Computed values

Within r²SCAN, TlBO2 (thallium metaborate) (No. 76) is found to have a G of 14 GPa and a Young's modulus of elasticity of 34 GPa.
Mg9PtAu8Sn9 (I-4m2) was studied in r²SCAN, where its G equals 32 GPa and its Young's modulus of elasticity equals 84 GPa.
Cs3Sc8Zr4O8N8 (No. 166) was studied in r2SCAN+rVV10, where its G equals 37 GPa and its Young's modulus of elasticity equals 102 GPa.
Within r2SCAN+U, V3O4 (I41md) is found to have a G of 62 GPa and a Young's modulus of elasticity of 167 GPa.
VNi20Al2B6 (No. 225) was studied in r²SCAN, where its G equals 100 GPa and its Young's modulus of elasticity equals 263 GPa.
Within r²SCAN, β-MoB (Cmcm) is found to have a G of 207 GPa and a Young's modulus of elasticity of 513 GPa. In experiments on MoB (α, I41/amd), the Young's modulus is 345 GPa (298 K).
Li4CdZnIn4Se4S6 (No. 26) was studied in r2SCAN+rVV10, where its G equals 17 GPa and its Young's modulus of elasticity equals 45 GPa.
Within r²SCAN, CaGaAlSi (P3m1) is found to have a G of 34 GPa and a Young's modulus of elasticity of 86 GPa.
Sc4HfSiO4(AsO4)4 (No. 74) was studied in r²SCAN, where its G equals 82 GPa and its Young's modulus of elasticity equals 214 GPa.
Within r²SCAN, Be4GeSi3N8 (P1) is found to have a G of 179 GPa and a Young's modulus of elasticity of 426 GPa.
Within r²SCAN, Hf3Re2N (No. 213) is found to have a G of 86 GPa and a Young's modulus of elasticity of 230 GPa.
Within r²SCAN, Li7Ti16N24 (No. 65) is found to have a G of 145 GPa and a Young's modulus of elasticity of 356 GPa.
Within r2SCAN+U, Ba2Sr2Ni8V7SiO32 (No. 1) is found to have a G of 53 GPa and a Young's modulus of elasticity of 136 GPa.
Ca12CoMn3Zr16O48 (No. 1) was studied in r²SCAN, where its G equals 56 GPa and its Young's modulus of elasticity equals 147 GPa.
Hf3Sn2O8 (No. 7) was studied in r²SCAN, where its G equals 42 GPa and its Young's modulus of elasticity equals 100 GPa.
K2PdTe2 (Immm) was studied in r2SCAN+rVV10, where its G equals 11 GPa and its Young's modulus of elasticity equals 30 GPa.
Ba2ZrTaO6 (No. 225) was studied in r²SCAN, where its G equals 95 GPa and its Young's modulus of elasticity equals 243 GPa.
Within r²SCAN, Mn4AlB5 (Pmmm) is found to have a G of 129 GPa and a Young's modulus of elasticity of 305 GPa.
Within r²SCAN, WP2O7 (No. 122) is found to have a G of 50 GPa and a Young's modulus of elasticity of 130 GPa.
Ta16CuGe4C8Se8 (No. 160) was studied in r²SCAN, where its G equals 46 GPa and its Young's modulus of elasticity equals 122 GPa.
Within r2SCAN+U, NiGe(BO3)2 (R-3) is found to have a G of 111 GPa and a Young's modulus of elasticity of 281 GPa.
ZrNiAs (Pnma) was studied in r²SCAN, where its G equals 77 GPa and its Young's modulus of elasticity equals 201 GPa.
CsAcO2 (No. 129) was studied in r2SCAN+rVV10, where its G equals 13 GPa and its Young's modulus of elasticity equals 35 GPa.
FeCo3Pt2 (No. 65) was studied in r²SCAN, where its G equals 83 GPa and its Young's modulus of elasticity equals 220 GPa.